{"formula": "sodium strontium bromide (NaSrBr3)", "sg": "P63mc, No. 186", "xc": "PBEsol", "atomic volume [A^3/atom]": 35}
{"formula": "Ba2Ca2Sb2Te", "sg": "P212121", "case": "temperature: 300, mass of: Ba, mass: 173.0", "xc": "Boltzmann equation in r²SCAN+rVV10, with Ba's mass set to 173", "r2SCAN Boltzmann-transport lattice thermal conductivity κ_lat at room temperature, averaged over x, y and z, with the mass of one element artificially changed [W/m-K]": 0.62, "largest eigenvalue of κ_lat (r2SCAN, phonon BTE, T = 300 K, one element's mass altered) [W/m-K]": 0.66, "r2SCAN BTE phonon thermal conductivity κph in the direction of poorest heat conduction at room temperature, with one element assigned a different mass [W/m-K]": 0.59, "r2SCAN-BTE phonon thermal conductivity anisotropy factor (highest/lowest direction) at room temperature after changing the atomic mass of one element": 1.13, "direction-averaged κL at room temperature without isotope scattering (r2SCAN phonon BTE, modified atomic mass for one element) [W/m-K]": 0.62, "average phonon linewidth-to-frequency ratio at room temperature from the r2SCAN Boltzmann transport equation with the mass of one element modified [%]": 2.7}
{"formula": "ordered Rb0.5Na0.5Br", "sg": "R-3m, No. 166", "xc": "a fit to the RPA's screening (on r²SCAN's bands)", "inverse screening length [Å⁻¹]": 1.18}
{"formula": "bismuth chromium selenide (BiCr3Se6)", "sg": "C2/m, No. 12", "xc": "r²SCAN+rVV10", "mh* along the heaviest direction [m_0]": 1.85, "VB1–VB2 splitting at the VBM [eV]": 0.60, "minimum interband spacing to the next-higher band over near-edge electron states [eV]": 0.30, "minimum VB1–VB2 splitting over states near the VBM [eV]": 0.06}
{"formula": "hafnium palladium hydride (Hf2PdH2)", "sg": "I4/mmm, No. 139", "case": "compare: mixture", "xc": "PBEsol", "DFT energy gap at the PBEsol level [eV]": 0.00}
{"formula": "K2TaSbO6", "sg": "Fm-3m, No. 225", "xc": "r²SCAN, of the electrons alone, at long wavelengths", "refractive index": 2.045, "Δn": 0.000}
{"formula": "Sr5LaAlSi5", "sg": "Amm2", "xc": "r2SCAN", "current spin polarization P (majority minus minority) [%]": 0.0, "smallest principal plasma frequency [eV]": 1.29, "largest principal plasma frequency [eV]": 1.80, "ρ × λ [10⁻¹⁶ Ω m²]": 67.1, "ρ × λ (best axis) [10⁻¹⁶ Ω m²]": 57.2, "product of bulk resistivity and mean free path along the least favourable axis [10⁻¹⁶ Ω m²]": 87.8}
{"formula": "calcium magnesium antimonide (CaMg2Sb2)", "sg": "P-3m1, No. 164", "xc": "an independent-particle absorption spectrum (r²SCAN, shifted to HSE06's gap)", "ε∞ (IPA)": 9.16, "variation of the optical absorption onset with polarisation [eV]": 0.04, "calculated blueshift of the optical absorption onset from the electronic band gap [eV]": 1.12}
{"formula": "scheelite-type KReO4", "xc": "r2SCAN", "bulk modulus (K) [GPa]": 25, "shear elastic modulus [GPa]": 14, "Young's modulus of elasticity [GPa]": 35, "expt.": "bulk modulus 18 GPa"}
{"formula": "titanite-type CaAlTaO5", "xc": "r2SCAN", "high-frequency dielectric constant": 3.66, "frequency of the softest optical mode at the Brillouin-zone center [cm^-1]": 44, "top of the phonon spectrum at Γ with the LO–TO correction applied [cm^-1]": 945, "average frequency of the IR-active modes [cm^-1]": 94}
{"formula": "potassium strontium antimonide (KSrSb)", "sg": "Pnma, No. 62", "xc": "r²SCAN+rVV10", "formation energy per atom [eV/atom]": -1.0}
{"formula": "LiCoSi", "sg": "P4/nmm", "xc": "r2SCAN", "formation energy per atom [eV/atom]": -0.3}
{"formula": "ZrAuGa intermetallic", "sg": "F-43m, No. 216", "xc": "PET-OMAD, Reuss's bound at 300 K (on a structure that the potential relaxed and DFT didn't)", "Reuss bulk modulus at room temperature from a machine-learning interatomic potential [GPa]": 124}
{"formula": "YAgPo2", "sg": "P3m1, No. 156", "xc": "HSE06", "calculated direct gap Eg^dir [eV]": 1.29, "density [g/cm3]": 7.33, "decomposition energy (negative if stable) [meV per atom]": 33}
{"formula": "NiAs-type TiAs", "sg": "P63/mmc, No. 194", "xc": "phonons alone in PBEsol, at 300 K", "electron mean free path λ (300 K) [nm]": 3.7}
{"formula": "mercury tungsten fluoride (Hg3WF6)", "sg": "P-31m, No. 162", "xc": "r2SCAN", "minimum plasma frequency over polarization directions [eV]": 0.36, "solar absorptance of a flat surface [%]": 58}